{"formula": "CsInO2", "sg": "No. 122", "xc": "hybrid DFT (HSE06)", "computed energy gap [eV]": 3.42}
{"formula": "Ba2MgH6", "sg": "R-3m", "xc": "hybrid DFT (HSE06)", "computed energy gap [eV]": 3.90}